Calculated properties

Calculations on tetragonal Mg8Au (I4/mmm) with r²SCAN yield a formation enthalpy of -0.13 eV atom⁻¹.
Calculations on tetragonal Sr2MgGa4Ge3 (P-4m2) with r²SCAN yield a formation enthalpy of -0.34 eV atom⁻¹.
With r²SCAN+U+rVV10, we obtain for trigonal RbNaMnCl6 (P312) a formation enthalpy of -1.50 eV atom⁻¹.
With r²SCAN+rVV10, we obtain for monoclinic C14H22O2 (P2_1) a formation enthalpy of -0.23 eV atom⁻¹.
With r²SCAN+rVV10, we obtain for UTa2OS6Cl6 (P-1) a formation enthalpy of -1.50 eV atom⁻¹.
Calculations on K2SrThSe4 (P2/m) with r²SCAN+rVV10 yield a formation enthalpy of -1.98 eV atom⁻¹.
With r²SCAN+U, we obtain for Ra2YPuO6 (Fm-3m) a formation enthalpy of -3.35 eV atom⁻¹.
Calculations on orthorhombic CuMg14FeO16 (Pmmm) with r²SCAN+U yield a formation enthalpy of -2.79 eV atom⁻¹.
With r²SCAN, we obtain for cubic Gd4PtCd (F-43m) a formation enthalpy of -0.60 eV atom⁻¹.
Calculations on tetragonal Ca4MgGa3 (P4/mmm) with r²SCAN yield a formation enthalpy of -0.38 eV atom⁻¹.
Calculations on trigonal CsCaInCl6 (P312) with r²SCAN+rVV10 yield a formation enthalpy of -2.12 eV atom⁻¹.
With r²SCAN+rVV10, we obtain for orthorhombic BaCeAgS3 (Cmcm) a formation enthalpy of -1.91 eV atom⁻¹.
With r²SCAN, we obtain for CaMg6Al (Amm2) a formation enthalpy of 0.00 eV atom⁻¹.
Calculations on RuPd7Pt4 (P-3m1) with r²SCAN yield a formation enthalpy of 0.00 eV atom⁻¹.
With r²SCAN, we obtain for Ca3CeNp2P6 (C2/m) a formation enthalpy of -1.45 eV atom⁻¹.
Calculations on tetragonal Sc2Mg3AgAu2 (P-4m2) with r²SCAN yield a formation enthalpy of -0.50 eV atom⁻¹.